## BaCu₂As₂ (barium copper arsenide) [I4/mmm], structure optimized with r2SCAN
PBEsol results
ballistic conductance per area (across the (001) plane): 0.395 ×10¹⁵ S/m²
ballistic conductance per area (across the (100) plane): 0.558 ×10¹⁵ S/m²
ballistic conductance per area (across the (110) plane): 0.551 ×10¹⁵ S/m²
ballistic conductance per area (across the (101) plane): 0.545 ×10¹⁵ S/m²
ballistic conductance per area (across the (111) plane): 0.550 ×10¹⁵ S/m²